Simulation summary

Ba₅Sb₃ (barium antimonide) in P6₃/mcm, no. 193, neutral vacant Ba site (Va_Ba) (14-fold site), supercell of 32 atoms, under antimony-rich conditions by PBEsol -> ΔE_f -0.6 eV